Within r²SCAN with half a core hole, an O atom (neighbours Ga at 1.87 Å (which has 4 O), Zn at 2.00 Å (5 O), In at 2.12 Å (5 O)) in amorphous indium gallium zinc oxide with an atomic ratio of In:Ga:Zn = 1:3:2 (non-defective cell, melt-quench realization 1, spectrum broadened by 1 eV, photon energies calibrated using the experimental ZnO peak) (remark: such values missed their lab check; a learned potential made the glass) is found to have an onset of the O K-edge absorption (where the cross-section reaches 0.25 Mb) of 531.39 eV, a centroid of the O K-edge absorption (over 528 to 548 eV) of 538.93 eV, a peak energy of the O K-edge absorption (1st of 3 peaks) of 533.6 eV, a peak energy of the O K-edge absorption (2nd of 3 peaks) of 537.7 eV and a peak energy of the O K-edge absorption (3rd of 3 peaks) of 540.1 eV. Atomic nitrogen adsorbed on the (111) surface of Cu (Fm-3m, cubic) (stepped (332) slab, no reconstruction, step type: B (close-packed, triangular microfacet), terrace width: 11.7 Å, line density: 1 N per 7.6 Å of step, site: step, N–Cu bonds: 1 foot + 2 edge + 2 terrace) was studied in RPBE on rescaled PBEsol geometries (remark: not checked against measurements), where its energy relative to its best terrace site equals -0.09 eV. One H2 molecule in normal-density amorphous SiO2 generated by bond switching (min.-energy site, 1 cell, d(center–nearest atom) = 3.06 Å in pristine glass, min. contact d(H···O) = 2.77 Å) was studied in PBE0-D3(BJ) on r²SCAN+rVV10 geometries (remark: not checked against measurements; the glass is a bond-switching model), where its solution energy (from the free gas, negative if bound) equals -0.15 eV. Within B3LYP-D4/C-PCM, the first transition state in the aqueous cleavage of the Ge-Ge bond of Ge(GeH3)(OH)2-GeH3 (a cluster model of germanium) by HF with acetic acid (3 further explicit waters, etchant at 1 mol/L, its parts already together, associative path; at this point: Ge-F forms and 2 H transfers) is found to have a Ge-Ge distance (bond to the leaving group) of 2.441 Å, a magnitude of the imaginary frequency of 588 cm-1, a Ge-F distance (forming bond) of 2.889 Å and an angle between the forming bond and the bond to the leaving group of 73 degrees. gaseous FeCpMe(CO)⁺ (quartet, cation of: carbonyl(cyclopentadienyl)(methyl)iron) was studied in ωB97X-D3(BJ) (remark: a ground state's spin is unsure), where its Hirshfeld charge on the Fe atom equals 0.37 e, its Hirshfeld charge on the cyclopentadienyl ligand equals 0.36 e, its Hirshfeld charge on the methyl ligand equals 0.02 e, its Hirshfeld charge on the carbonyl ligand equals 0.25 e, its Hirshfeld spin population on the Fe atom equals 2.90 and its Hirshfeld spin population on the cyclopentadienyl ligand equals 0.11. Within HSE06, F on O's site in amorphous In-Ga-Zn oxide (In:Ga:Zn = 2:1:1) (at an O site originally bonded to Zn at 1.97 Å, In at 2.16 Å, In at 2.18 Å, In at 2.26 Å) (remark: a learned potential made the glass; not checked against measurements; one site in one model) is found to have a reaction energy of filling the O vacancy (negative if favourable) (from ½F2, charge 0 when empty and +1 when filled, Fermi level at the conduction band minimum) of -4.81 eV and a reaction energy of filling the O vacancy (negative if favourable) (from ½F2, charge +2 when empty and +1 when filled, Fermi level at the conduction band minimum) of -4.52 eV. The reaction Mo(NtBu)2(NMe2)2 → Mo(NtBu)2(NMe2)* + NMe2* (Mo(NtBu)2(NMe2)2 = bis(tert-butylimido)bis(dimethylamido)molybdenum) at a full inhibitor layer of butylphosphonic acid (bound by BuPO3H2 → PC4H10O3* + ½ H2; 5.6 per nm²) on clean (100) surface of TiN (supercell area of 1.78 nm²) was studied in rev-vdW-DF2//r²SCAN+rVV10 (remark: not checked against measurements; a surface atom is drawn up, over an unknown barrier; from a constrained structure, not a true saddle; its electronic state is in doubt; the inhibitors move aside, over an unknown barrier), where its transition-state energy (relative to the separated reactants) equals 9.20 eV, its activation barrier (from the adsorbed state) equals 9.72 eV and its shift of the transition-state energy by the inhibitor (inhibited less uninhibited surface, each at its best site) equals 11.38 eV. Within HSE06, a substitutional Fe dopant (Fe_Si) in diamond cubic Si (Fd-3m, cubic) (charge +1, spin 3/2, about Cs symmetry, nucleus: Si with 4 Si at 2.35 to 2.38 Å, 3.92 Å from the atom with the most spin) (remark: not fully relaxed; may be spin-contaminated; not a gapped ground state in this method; sensitive to the k-mesh; the isotropic part lacks core polarization) is found to have a principal ²⁹Si hyperfine value (smallest in size) of -5.38 MHz, a principal ²⁹Si hyperfine value (middle in size) of -5.53 MHz and a principal ²⁹Si hyperfine value (largest in size) of -7.46 MHz. Within HSE06, wurtzite AlN with Mg on 12.5% of the cation sites and Si on 12.5% of the cation sites (stress-free, one quasi-random Al36Mg6Si6N48 cell, single domain) (remark: not checked against measurements) is found to have an elastic constant C11 of 380 GPa, an elastic constant C12 of 135 GPa, an elastic constant C13 of 107 GPa, an elastic constant C33 of 350 GPa and an elastic constant C44 of 115 GPa. Within HSE06, interstitial Cu (Cu_i) in HfSiO4 (I41/amd, tetragonal) (at the global minimum of its migration energy profile) (remark: not checked against measurements) is found to have a relaxation volume (charge +2, Fermi level at the valence band top) of 8.4 Å³ and a relaxation volume (charge +2, Fermi level at the conduction band bottom) of 16.2 Å³. the reaction RhCl(CO)2* → RhCl(CO)* + CO* on Rh(111) precovered with 11.9 H per nm² (1.01 nm² cell) was studied in optB88-vdW//rev-vdW-DF2 (remark: the same calculation in rev-vdW-DF2 missed its lab check on clean surfaces' barriers), where its activation barrier from the adsorbed reactant equals 0.19 eV, its energy of the transition state relative to the gas-phase reactant equals -2.59 eV and its energy of the transition state less that on the clean surface, both relative to the gas equals 0.67 eV. gaseous SiH3(NC4H8) (name: (pyrrolidino)silane) was studied in binary-encounter-Bethe (BEB) theory on Hartree-Fock orbitals with an ωB97M-V threshold (remark: not checked against measurements), where its total electron-impact ionization cross section at 70 eV equals 16.1 Å², its total electron-impact ionization cross section at 100 eV equals 15.6 Å², its total electron-impact ionization cross section at 200 eV equals 12.2 Å², its total electron-impact ionization cross section at 500 eV equals 7.12 Å² and its total electron-impact ionization cross section at 1000 eV equals 4.29 Å². The reaction O-H* + ZrCp(NMe2)3 → O-Zr(C5H5)(NMe2)2* + HNMe2 (first ligand exchange) on hydroxylated m-ZrO2(001), OH_br density = 7.5 nm⁻² (br = bridging) (surface supercell of 1.07 nm²) was studied in transition-state theory on ωB97M-V//r²SCAN+rVV10 (remark: r2SCAN+rVV10 missed its lab check on barriers), where its log10 of the rate constant of crossing the barrier in s⁻¹ (from the adsorbed state, 100 °C) equals 11.0, its log10 of the rate constant of crossing the barrier in s⁻¹ (from the adsorbed state, 200 °C) equals 11.4, its log10 of the rate constant of crossing the barrier in s⁻¹ (from the adsorbed state, 300 °C) equals 11.6 and its log10 of the rate constant of crossing the barrier in s⁻¹ (from the adsorbed state, 400 °C) equals 11.8. Within rev-vdW-DF2, the reaction CHNC(CH3)NC* → CNC(CH3)NC* + H* on Ni(111) (remark: this method missed its lab check) is found to have an activation barrier from the adsorbed reactant of 0.18 eV. gaseous AlBr3 (name: aluminium tribromide) was studied in ωB97X-D3(BJ), where its harmonic wavenumber (mode 1 of 6 in ascending order) equals 91 cm-1, its harmonic wavenumber (mode 2 of 6 in ascending order) equals 91 cm-1, its harmonic wavenumber (mode 3 of 6 in ascending order) equals 173 cm-1, its harmonic wavenumber (mode 4 of 6 in ascending order) equals 239 cm-1, its harmonic wavenumber (mode 5 of 6 in ascending order) equals 527 cm-1 and its harmonic wavenumber (mode 6 of 6 in ascending order) equals 527 cm-1. Within transition-state theory on r²SCAN+rVV10, the reaction N-H* + MoCl5 → N-MoCl4* + HCl at a full inhibitor layer of trichloro(propyl)silane (bound by Si(nPr)Cl3 + H* → SiC3H7Cl2* + HCl; 2.6 per nm²) on a-Si3N4 surface bearing 4.3 NH2 groups and 4.3 NH groups per nm² (1.16 nm² supercell, gas pressure 10 Pa) (remark: not checked against measurements; from a constrained structure, not a true saddle; its edge-sharing tetrahedra may be unusually reactive; one patch of a glass that a learned potential made; the slab has a lower form; with estimated vibrations) is found to have a Arrhenius activation energy of the reaction from the adsorbed state (400 °C) of 1.83 eV, a log10 of the prefactor of the reaction from the adsorbed state in s⁻¹ (400 °C) of 10.7, a log10 of the rate constant of the reaction from the adsorbed state in s⁻¹ (400 °C) of -3.0, a log10 of the reverse rate constant in s⁻¹ (400 °C) of 11.8 and a log10 of the reaction probability per collision (400 °C) of -15.0. Within r2SCAN, Ga-substituted 4H-SiC (P63mc, 2.78% of Si atoms replaced, dopant density 1.3×10²¹ cm⁻³) (periodically repeated neutral dopants, h site coordinated by 4 C, r2SCAN lattice constants of the pristine host, site symmetry 3m, no SOC) (remark: not checked against measurements; another form is close in energy, and other methods may prefer it) is found to have a Fermi level below the valence band edge (undoped host with as many holes in rigid bands) of 0.197 eV and a density of states at the Fermi level (undoped host with as many holes in rigid bands) of 1e+22 per eV per cm³. Substitutional C on the O site (C_O) in wurtzite ZnO (P63mc, hexagonal) (charge 0, spin 1, about C1 symmetry, nucleus: C with 4 Zn at 2.01 to 2.05 Å, part of the defect and with the most spin) was studied in PBEsol on HSE06 geometries, where its isotropic ¹³C hyperfine coupling a equals 38.2 MHz, its axial ¹³C hyperfine coupling b (A∥ = a + 2b) equals -23.7 MHz and its net spin on the atom (in its Voronoi cell) equals 1.077 electrons. Within r²SCAN+rVV10 on rescaled rev-vdW-DF2 geometries, an interstitial C atom beneath the PtSi(011) surface with Si termination (axes b < a < c, 1.3 C atoms/nm², most stable site up to 2.37 Å deep) (remark: the same calculation in rev-vdW-DF2 missed its lab check on pure metals; a host atom moved far off its site) is found to have an absorption energy (C taken from gaseous CH4 minus 2 H2, negative if exothermic) of 4.37 eV and an energy relative to C on the surface of 0.87 eV. Within HSE06+D3(BJ), an O dangling bond (backed by two Al) near the interface of amorphous Al2O3 on monolayer MoS2 (1.2 Å into the a-Al2O3 from interface 1) (remark: one site in one model; this method missed its lab check) is found to have an isotropic O-17 hyperfine coupling of the atom with the most spin (charge state 0) of -38.3 MHz. An O vacancy (charge +1; the missing O was bonded to 1 In, 2 Ga and 1 Zn; nearest metals Ga at 1.8 Å, Ga at 1.9 Å, In at 2.7 Å, Zn at 2.9 Å and Zn at 3.7 Å) in low-density a-InGaZnO4 model with ρ = 5.24 g·cm⁻³ was studied in LAK on r²SCAN geometries (remark: not checked against measurements; a learned potential made the glass; this form is never the stable one in HSE06), where its standard deviation of the whole ESR pattern from In, Ga and H hyperfine splittings equals 75.1 mT, its standard deviation of the whole ESR pattern from In, Ga and H hyperfine splittings (without the nucleus that adds most) equals 11.5 mT and its participation ratio of the spin (as a share of a cell of about 170 atoms) equals 0.042. O on N's site in Si2CN4 (Aea2) (on the 8b site with 1 C neighbours at a mean 1.21 Å) was studied in DD-RSH-CAM (remark: this method missed its lab check on levels), where its zero phonon line (hole capture at charge 0) equals 3.88 eV, its relaxation energy (hole capture at charge 0) equals 2.75 eV, its mean phonon energy (hole capture at charge 0) equals 106 meV, its lower bound on the Huang Rhys factor (hole capture at charge 0) equals 26.0 and its classical barrier to nonradiative capture (hole capture at charge 0) equals 0.12 eV. Within r2SCAN, Nb impurity at the Σ9 (114)[1-10] symmetric tilt grain boundary in body-centered cubic Mo (solute on the Mo site 2.1 Å away from the interface plane, boundary area of 0.84 nm² per solute atom) (remark: this method missed its lab check) is found to have a segregation energy from a substitutional site in bulk Mo (negative if bound) of 0.05 eV. An O atom (bonded to 1 Ga and 2 Zn; 3.85 Å from the defect) at an O vacancy holding one H (charge -1; as H on metal; the missing O was bonded to 4 Zn; nearest metals Zn at 1.7 Å, Zn at 2.1 Å, Zn at 2.2 Å, Zn at 2.7 Å and Ga at 3.1 Å) in amorphous Ga-Zn mixed oxide with a molar Ga-to-Zn ratio of 1:5 was studied in r2SCAN (remark: not checked against measurements; a learned potential made the glass; it may ionize in a larger cell; metals trap two of the electrons, and in HSE06 such forms are almost never as stable as charge +1; without the cell's charged background, about 0.2 eV higher per unit of positive charge; with the core hole its sign may differ), where its initial-state O 1s binding-energy shift (relative to its element's mean in the defect-free film) equals -0.22 eV and its initial-state O 1s binding-energy shift (relative to the same atom without the defect) equals -0.19 eV. Within ωB97M-V//r²SCAN+rVV10, TaCl5 adsorbed on fluorinated monoclinic HfO2(-111), with 18.3 F per nm² (coverage 0.76 per nm², intact) (remark: not checked against measurements; partly dissociated, with a bond stretched by over 18%; the surface is metastable, as it has a lower form; a bond of the surface opens) is found to have an adsorption energy (negative if bound) of -1.36 eV. the reaction Ir(cod)* + O* → Ir(cyclo[CCH2CH2CHCHCH2CH2CH])* + OH* on Ir(211) (cod: 1,5-cyclooctadiene) was studied in RPBE//rev-vdW-DF2, where its activation barrier from the separately adsorbed reactants equals 1.16 eV. Ni5P4 (P63mc, hexagonal) was studied in r²SCAN+rVV10//rev-vdW-DF2 (remark: not checked against measurements), where its energy of formation (from solid Ni and black phosphorus) equals -0.52 eV per atom. Within CCSD(T)//ωB97X-D3(BJ), bond scission in a free Al(OH2) molecule yielding Al and H2O (remark: not checked against measurements; a structure keeps a stray imaginary mode; the neutral has a lower form) is found to have a bond dissociation energy at 0 K of 0.31 eV. K on B's site in h-BN (P63/mmc) was studied in r²SCAN+rVV10 with HSE06 band edges + a polaron self-interaction correction (remark: the host's gap may be too narrow), where its transition level above valence band (-1/-2) equals 3.67 eV and its transition level below conduction band (-1/-2) equals 1.84 eV. An O atom (bonded to 4 Hf at 2.03 to 2.35 Å; 3.8 Å into the amorphous HfO2 from the interface) in a stack of HfO2 on (001) silicon was studied in r²SCAN ΔSCF on HSE06 geometries (remark: atoms' shifts narrowly missed their lab check; one small model of the interface), where its core-level O 1s binding-energy shift (relative to the mean line inside the amorphous HfO2) equals 0.06 eV. Within HSE06, substitutional Ga on the Dy site (Ga_Dy) in bixbyite Dy2O3 (site 8a, first coordination shell 6 × O, average site–O distance 2.28 Å) is found to have a distance from the Ga atom to its nearest neighbour, O (charge +2) of 1.89 Å, a displacement of the Ga atom from the lattice site (charge +2) of 0.38 Å, a distance from the Ga atom to its nearest neighbour, O (charge 0) of 2.08 Å, a displacement of the Ga atom from the lattice site (charge 0) of 0.01 Å, a distance from the Ga atom to its nearest neighbour, O (charge -2) of 2.49 Å and a displacement of the Ga atom from the lattice site (charge -2) of 0.02 Å. Within optB88-vdW//r²SCAN+rVV10, H2O adsorbed on a full inhibitor layer of (dimethylamino)trimethylsilane (bound by SiMe3(NMe2) → SiC5H14N* + ½ H2; 1.9 per nm²) on bare Ru(0001) (1.57 nm² cell) (remark: r2SCAN+rVV10 missed its lab check on layers' densities and losses) is found to have a molecular adsorption energy (negative if bound) of -0.41 eV.